First-principles data

compound; symmetry; case; theory; remark; relative energy vs. Cmc21 ordering [meV/atom]
NaSnBr3; P1; -; r²SCAN+rVV10; doubtful: it includes the strain energy of another functional's geometry; -5.478
BaCaHgP2; P1; P1-ordered, unlike-pair fraction 50%; r²SCAN; -; 93.29